r2SCAN predicts that B19 TiPt [Pmma] has a longest Ti bond length in the first coordination shell of 3.001 Å.